TiCaTeO6 (P312) by r2SCAN meta-GGA -> Ca-site V_zz -0.74 ×10²¹ V/m², EFG asymmetry parameter η at the Ca site 0.00, magnitude of the Ca quadrupole coupling constant 0.729 MHz, max. NQR freq. (Ca) 0.156 MHz, Ti-site V_zz 2.19 ×10²¹ V/m², EFG asymmetry parameter η at the Ti site 0.00
Ca3CuNi2(PO4)4 (C2/c) by r²SCAN+U -> Cu-site V_zz -9.98 ×10²¹ V/m², EFG asymmetry parameter η at the Cu site 0.21, magnitude of the Cu quadrupole coupling constant 53.1 MHz, max. NQR freq. (Cu) 26.8 MHz, Ni-site V_zz 7.15 ×10²¹ V/m², EFG asymmetry parameter η at the Ni site 0.29
Y3NiPt2Pb3 (P-62m) by r2SCAN meta-GGA -> Y-site V_zz 4.45 ×10²¹ V/m², EFG asymmetry parameter η at the Y site 0.89, Ni-site V_zz 2.92 ×10²¹ V/m², EFG asymmetry parameter η at the Ni site 0.00, magnitude of the Ni quadrupole coupling constant 11.4 MHz, max. NQR freq. (Ni) 5.71 MHz
SrCoO3 (strontium cobaltite) (Cmc2_1) by r²SCAN+U -> Sr-site V_zz -1.55 ×10²¹ V/m², EFG asymmetry parameter η at the Sr site 0.26, magnitude of the Sr quadrupole coupling constant 11.4 MHz, max. NQR freq. (Sr) 1.90 MHz
Tl4PoSe5 (I4/m) by r²SCAN+rVV10 -> Tl-site V_zz 7.29 ×10²¹ V/m², EFG asymmetry parameter η at the Tl site 0.97, Po-site V_zz -42.1 ×10²¹ V/m², EFG asymmetry parameter η at the Po site 0.00
intermetallic ScMg3Ag4 (P4/mmm) by r2SCAN meta-GGA -> Sc-site V_zz -0.62 ×10²¹ V/m², EFG asymmetry parameter η at the Sc site 0.00, magnitude of the Sc quadrupole coupling constant 3.31 MHz, max. NQR freq. (Sc) 0.710 MHz, Ag-site V_zz -0.41 ×10²¹ V/m², EFG asymmetry parameter η at the Ag site 0.41
Zn2LaAsN (Cmcm) by r2SCAN meta-GGA -> La-site V_zz 6.03 ×10²¹ V/m², EFG asymmetry parameter η at the La site 0.27, magnitude of the La quadrupole coupling constant 30.0 MHz, max. NQR freq. (La) 6.39 MHz, Zn-site V_zz -6.79 ×10²¹ V/m², EFG asymmetry parameter η at the Zn site 0.18
zirconium rhodium silicide Zr3Rh4Si4 (Immm) by r2SCAN meta-GGA -> Rh-site V_zz -4.53 ×10²¹ V/m², EFG asymmetry parameter η at the Rh site 0.61